First-principles data

rubidium magnesium hydride Rb3MgH5 (I4/mcm) by r2SCAN+rVV10 -> density 2.56 g/cm³, energy above competing phases 20 meV/atom, cohesive energy 2.09 eV/atom
TiOS (P4/nmm) by r2SCAN+rVV10 -> density 4.54 g/cm³, cohesive energy 5.87 eV/atom
CsI (Cmcm) by DFT-PBE -> density 3.90 g/cm³, energy above competing phases 32 meV/atom, cohesive energy 2.55 eV/atom; vs experimental value: CsI (CsCl type, Pm-3m): density = 4.51 g/cm³; CsI (Pm-3m): cohesive energy = 2.68 eV per atom
tetragonal CsN3 (I4/mcm) by DFT-r2SCAN -> density 3.33 g/cm³, energy above competing phases -20 meV/atom, cohesive energy 3.95 eV/atom; vs experimental value: density = 3.5 g/cm³ (approximate)
CuH2F4 (P21/c) by DFT-r2SCAN -> density 3.46 g/cm³, energy above competing phases 24 meV/atom, cohesive energy 3.43 eV/atom
pyrophanite (MnTiO3) (R-3) by r2SCAN+U -> density 4.59 g/cm³, energy above competing phases -32 meV/atom; vs experimental value: density = 4.54 g/cm³ (pyrophanite)
KGdZr4S6 (P-3m1) by DFT-r2SCAN -> density 5.18 g/cm³, energy above competing phases 183 meV/atom, cohesive energy 5.55 eV/atom, states at Fermi level 0.37 per eV per atom
sodium copper selenide NaCu6Se2 (P4/mmm) by r2SCAN+rVV10 -> density 6.69 g/cm³, energy above competing phases 54 meV/atom, cohesive energy 3.74 eV/atom, states at Fermi level 0.20 per eV per atom
CmIrAl (Pnma) by DFT-r2SCAN -> density 13.17 g/cm³, energy above competing phases -59 meV/atom, cohesive energy 5.75 eV/atom, states at Fermi level 0.58 per eV per atom
nickel technetium oxide NiTcO3 (R-3) by DFT-r2SCAN -> density 6.60 g/cm³, energy above competing phases 16 meV/atom, cohesive energy 5.34 eV/atom
rubidium strontium fluoride Rb2SrF4 (Cmce) by DFT-r2SCAN -> density 3.61 g/cm³, cohesive energy 4.37 eV/atom
cesium mercury fluoride Cs2HgF4 (I4/mmm) by DFT-r2SCAN -> density 5.74 g/cm³, energy above competing phases -21 meV/atom
LiFe3O6 (P-31m) by r2SCAN+U -> density 3.93 g/cm³, energy above competing phases 169 meV/atom
GdSI (P21/c) by r2SCAN+D3 -> density 6.11 g/cm³, energy above competing phases 24 meV/atom; vs experimental value: GdSI (hexagonal, P-6): density = 4.98 g/cm³ (X-ray density)
cesium calcium chromium fluoride CsCaCrF6 (F-43m) by DFT-r2SCAN -> density 3.74 g/cm³, energy above competing phases 55 meV/atom, cohesive energy 4.74 eV/atom
Be2(BH4)F3 (P21/c) by r2SCAN+rVV10 -> density 1.52 g/cm³, energy above competing phases 27 meV/atom, cohesive energy 4.24 eV/atom
iron cobalt hydride FeCo7H (F-43m) by DFT-r2SCAN -> density 8.67 g/cm³, energy above competing phases 73 meV/atom, cohesive energy 4.43 eV/atom, states at Fermi level 0.52 per eV per atom
lead lutetium gold selenide PbLuAuSe3 (P-1) by rev-vdW-DF2 -> density 8.76 g/cm³
Ba2AuAs (Fm-3m) by DFT-PBE -> density 7.05 g/cm³, cohesive energy 3.42 eV/atom
LiCr2Be3 intermetallic (P63/mmc) by DFT-r2SCAN -> density 3.64 g/cm³, energy above competing phases 251 meV/atom, cohesive energy 3.27 eV/atom, states at Fermi level 0.61 per eV per atom
calcium iron oxide CaFeO3 (P-1) by r2SCAN+U -> density 4.00 g/cm³, energy above competing phases 95 meV/atom
europium beryllium hydride Eu2BeH6 (C2) by DFT-r2SCAN -> density 4.71 g/cm³, cohesive energy 2.95 eV/atom, states at Fermi level 0.17 per eV per atom
K2MnO3 (C2/c) by r2SCAN+U -> density 3.42 g/cm³; vs experimental value: K2MnO3 (phase not stated): density = 3.071 g/cm³ (298 K)
Sr2Pt9Au8 intermetallic (R-3m) by DFT-r2SCAN -> density 16.45 g/cm³, cohesive energy 4.66 eV/atom, states at Fermi level 0.523 per eV per atom
yttrium manganese cobalt silicide Y3Mn2CoSi3 (P4/nmm) by DFT-r2SCAN -> density 5.14 g/cm³, cohesive energy 4.85 eV/atom, states at Fermi level 0.45 per eV per atom
VBrCl2 (C2/m) by DFT-r2SCAN -> density 3.22 g/cm³, cohesive energy 3.63 eV/atom
zirconium vanadium phosphide ZrV3P2 (Pmn21), no spin by DFT-r2SCAN -> density 6.07 g/cm³, cohesive energy 5.42 eV/atom, states at Fermi level 0.67 per eV per atom
lithium zinc silicide Li2ZnSi (F-43m) by DFT-PBE -> density 3.23 g/cm³, cohesive energy 2.49 eV/atom
zirconium vanadium germanide ZrVGe (I4/mmm) by DFT-r2SCAN -> density 7.04 g/cm³, states at Fermi level 0.48 per eV per atom
potassium copper iron fluoride K2CuFeF6 (I4/mmm) by r2SCAN+U -> density 3.78 g/cm³, energy above competing phases 27 meV/atom
praseodymium titanium oxide PrTiO3 (Pnma) by DFT-PBE -> density 6.31 g/cm³, energy above competing phases 29 meV/atom, states at Fermi level 0.44 per eV per atom
BaNiSi2O6 (I4/mmm) by r2SCAN+U -> density 4.25 g/cm³, energy above competing phases 76 meV/atom